1. CaO2 [Pna21]: DFT (r2SCAN) percent expansion of the a axis for 1% volume expansion 0.33, per cent change in b-axis length for a unit-cell volume change of 1 per cent 0.33, % change in c per 1% change in cell volume 0.34
2. AlGaSb$_{2}$ [No. 160]: HSE06+SOC intrinsic carrier concentration at 600 K 3.1e+15 cm^-3, intrinsic carrier concentration at 900 K 1.1e+17 cm^-3
3. terbium metaborate (TbB$_{3}$O$_{6}$) [No. 60], calculated at 600 K: DFT (r2SCAN) median mean free path of heat-carrying phonons 4.6 nm, median group speed of heat-conducting phonon modes 3.1 km s⁻¹, median lifetime of heat-carrying phonons 2.0 ps
4. Nd3TaO7 [C2221]: DFT (r2SCAN) vibrational contribution to the free energy at 50 K 58 meV atom⁻¹, vibrational contribution to the free energy at 100 K 56 meV atom⁻¹, vibrational contribution to the free energy at 200 K 44 meV atom⁻¹, vibrational contribution to the free energy at 298 K 25 meV atom⁻¹, vibrational contribution to the free energy at 600 K -73 meV atom⁻¹, vibrational contribution to the free energy at 1000 K -259 meV atom⁻¹
5. ThSe3 [P21/m]: r2SCAN+rVV10 ΔE$_{f}$ -1.57 eV per atom
6. SnHgCu$_{2}$TeSe$_{3}$ [No. 8], electrons as charge carriers: r2SCAN+SOC (remark: The undoped crystal's own electrons and holes change the coefficient by 10 μV/K or more up to 10¹⁹ per cm³ at 300 K, up to 10¹⁹ at 600 K and up to 10²⁰ at 900 K, and the second set's often at heavier doping and lower temperature too. Those values hang on the overlap, and on giving electrons and holes the same relaxation time. r2SCAN can close a real gap) peak thermoelectric power factor per relaxation time at 900 K for a thermopower magnitude of 100 μV/K or more 15 ×10¹⁰ W/(m K² s)
7. AgCuF6 [P312]: r2SCAN and HSE06 (remark: signs depend on the cell's orientation) d14 coefficient 0.3 pC/N, d22 coefficient -0.9 pC/N
8. caesium magnesium phosphate (CsMgPO$_{4}$) [No. 14]: DFT (r2SCAN) mean phonon frequency ⟨ω⟩ for Cs atoms 56 cm-1, mean phonon frequency ⟨ω⟩ for Mg atoms 374 cm-1, mean phonon frequency ⟨ω⟩ for P atoms 647 cm-1, mean phonon frequency ⟨ω⟩ for O atoms 485 cm-1